Calculated properties

crystal; space group; case; theory; remark; conduction-band effective mass [m_e]
CaCd2S3 (calcium cadmium sulfide); C2/m, No. 12; -; HLE16; -; 0.52
Al6Si5 (aluminum silicide); R-3c, No. 167; -; HSE06; -; 0.24
Pb2Y2ZnW2O12; R-3, No. 148; under biaxial strain of -0.5% in the (0001) plane; r2SCAN; -; 1.88
LiSeAsS; Cm, No. 8; -; PBEsol+D3(BJ); doubtful; 0.12